DFT results

We ran PBEsol on an ultrathin sheet of In1 Sb1 Se1 Te2 (in the unit cell of BiSbSeTe2) and found that its mean nearest-neighbour distance is 2.896 angstrom, its out-of-plane distance between the outermost atoms is 6.821 angstrom and its mean distance between the indium site and the 6 closest atoms is 2.918 angstrom.

We ran r²SCAN on a sheet of ZrS2 (+2% uniaxial strain along a shortest lattice vector) and found that its mean nearest-neighbour distance is 2.564 angstrom, its out-of-plane distance between the outermost atoms is 2.845 angstrom, its shortest Zr–X distance (X in the first shell) is 2.564 angstrom, its distance from Zr to its farthest first-shell neighbor is 2.583 angstrom and its transverse in-plane strain ε_trans is -0.393 %.

We ran PBE on Hg1 Se2 Te4 Zn5 (space group P3m1, no. 156) (in the unit cell of Cd5HgSe2Te4) and found that its mean nearest-neighbour distance is 2.752 angstrom and its mean distance between the zinc site and the 4 closest atoms is 2.786 angstrom.

When Be1 Se1 Te1 Zn1 (space group P3m1, no. 156) (biaxially strained by +3% in the (0001) plane, cell otherwise fixed) is calculated with PBEsol, the mean nearest-neighbour distance is 2.443 angstrom, the shortest Te–X distance (X in the first shell) is 2.453 angstrom and the distance from Te to its farthest first-shell neighbor is 2.578 angstrom.

We ran PBE on O6 Pb2 Sn1 Zr1 (space group Pm, no. 6) (in the unit cell of Pb2ZrTiO6) and found that its mean nearest-neighbour distance is 2.113 angstrom and its mean distance between the tin site and the 5 closest atoms is 2.031 angstrom.

When BaSr2P2O8 (space group R-3m) (+4.5% biaxial strain in the (0001) plane, other dimensions held) is calculated with PBE, the mean nearest-neighbour distance is 1.800 angstrom, the shortest P–X distance (X in the first shell) is 1.560 angstrom and the distance from P to its farthest first-shell neighbor is 1.573 angstrom.

When w-BN (under uniaxial strain of +2.4% in the [1-100] direction, other dimensions fixed) is calculated with PBE, the mean nearest-neighbour distance is 1.577 angstrom, the shortest B–X distance (X in the first shell) is 1.577 angstrom and the distance from B to its farthest first-shell neighbor is 1.599 angstrom.

When diamond (C) (biaxially strained by +2% in the (001) plane, cell otherwise fixed) is calculated with PBEsol, the mean nearest-neighbour distance is 1.561 angstrom, the shortest C–X distance (X in the first shell) is 1.561 angstrom and the distance from C to its farthest first-shell neighbor is 1.561 angstrom.

We ran PBE on rhodochrosite (MnCO3) ([0001]–[11-20] shear strain: +1.5%) (remark: not the ground state) and found that its mean nearest-neighbour distance is 1.475 angstrom, its shortest Mn–X distance (X in the first shell) is 2.195 angstrom and its distance from Mn to its farthest first-shell neighbor is 2.225 angstrom.

We ran PBEsol on Cd1 La2 O6 Si1 (space group P4/mmm, no. 123) (in the unit cell of La2CoSiO6) and found that its mean nearest-neighbour distance is 1.958 angstrom and its mean distance between the cadmium site and the 4 closest atoms is 1.871 angstrom.

We ran PBEsol on O6 Ti2 Zr1 (space group C2, no. 5) and found that its mean nearest-neighbour distance is 1.824 angstrom, its lattice parameter a is 10.34 angstrom and its mean distance between the zirconium site and the 4 closest atoms is 1.955 angstrom.

When C3 Ge1 Si2 (space group P63mc, no. 186) (in the unit cell of SnSi2C3) is calculated with r²SCAN, the mean nearest-neighbour distance is 1.972 angstrom and the mean distance between the germanium site and the 4 closest atoms is 2.027 angstrom.

We ran PBEsol on Bi1 Ga1 O6 Pb2 (space group P4/mmm, no. 123) (in the unit cell of Pb2GaVO6) and found that its mean nearest-neighbour distance is 2.043 angstrom and its mean distance between the bismuth site and the 6 closest atoms is 1.958 angstrom.

When Ba1 Cu1 Fe1 O5 Y1 (space group P4mm, no. 99) (under uniaxial strain of +3% in the [001] direction, other dimensions fixed) is calculated with LDA, the mean nearest-neighbour distance is 2.045 angstrom, the shortest Fe–X distance (X in the first shell) is 1.837 angstrom and the distance from Fe to its farthest first-shell neighbor is 1.947 angstrom.

We ran PBEsol on Mn3 Ni2 Pt3 (space group P4mm, no. 99) (in the unit cell of Mn3Co3Ni2) and found that its mean nearest-neighbour distance is 2.348 angstrom and its mean distance between the platinum site and the 12 closest atoms is 2.518 angstrom.

We ran PBE on ordered NiGe0.25Si0.75 (space group R3, no. 146) (biaxially strained by -3.6% in the (0001) plane, cell otherwise fixed) and found that its mean nearest-neighbour distance is 2.328 angstrom, its shortest Ge–X distance (X in the first shell) is 2.410 angstrom and its distance from Ge to its farthest first-shell neighbor is 2.442 angstrom.